Calculated properties

A neutral vacancy on the N sublattice (VN) in InTi2N MAX phase was studied in r2SCAN meta-GGA, where its change in total supercell magnetisation on introducing a vacancy equals 0.00 μB.

Within r2SCAN meta-GGA, a (011) slab of SrLi2Br4 (Cmc21, #36) is found to have a surface energy per unit area of 0.17 J m⁻².